Zr2AlN3 (I4/mmm), (001) surface, 13.3 Å film | revPBE | electronic density of states near the Fermi level (within about 0.2 eV) 0.318 states/eV per atom
Mg5S3Te2 (I-4m2), (100) surface, 6.4 Å film | HSE06 hybrid DFT | electron affinity (EA) 2.99 eV
(11-20)-oriented trigonal Al₂NP surface (P3m1, #156), 10.5 Å thin film | r2SCAN meta-GGA | ionisation energy 5.24 eV
(110)-oriented rock-salt magnesia surface, 19.3 Å thin film | r2SCAN meta-GGA | mean nearest-neighbour distance 2.068 Å | film thickness t from the outermost nuclear positions 17.74 Å | shortest interatomic distance 1.999 Å